Simulation summary

When SnGe in I-4m2 (4 GPa) is calculated with DFT (PBEsol), the unit cell dimension a is 5.361 angstrom, the c is 2.983 angstrom, the mass per unit volume is 7.412 g/cc, the avg. NN distance rNN is 2.782 angstrom and the minimum nearest-neighbour distance for Sn is 2.782 angstrom.

When Fe3PtPd2 in P4/mmm is calculated with DFT (PBE), the unit cell dimension a is 2.717 angstrom, the c is 11.30 angstrom, the mass per unit volume is 11.46 g/cc and the avg. NN distance rNN is 2.687 angstrom.